Within HSE, C in an interstitial position in monoclinic HfO<sub>2</sub> (P2<sub>1</sub>/c, No. 14) (μ<sub>tot</sub>(q = 0) = 0 μB, μ<sub>tot</sub>(q = -1) = 1 μB, q = 0 in a metastable atomic configuration) (remark: one charge is never the lowest (negative U); the host also self-traps holes; such energies were too low in their lab check) is found to have a photon energy of vertical emission on hole capture at charge -1, if radiative of 2.22 eV and a vertical photoionization energy for hole emission from charge state 0 of 5.24 eV.